Calculated properties

- MgS [#36]: GGA-PBEsol hole effective mass (harmonic mean over directions) 0.678 m_e, modulus of rigidity (Hill average) 17.84 GPa, Hill Young's modulus E_H 48.57 GPa, ν_VRH 0.361, speed of sound (longitudinal, polycrystalline) 6.284 km/s, transverse elastic wave velocity in the polycrystal 2.930 km/s
- WSSe [#62], two-dimensional crystal, 3-layer-thick film: r²SCAN hole effective mass (harmonic mean over directions) 0.858 m_e
- In2KClBr2 [#139]: HLE16 hole effective mass (harmonic mean over directions) 0.524 m_e
- KYSiSe3S [P21]: r²SCAN (remark: doubtful) hole effective mass (harmonic mean over directions) 0.870 m_e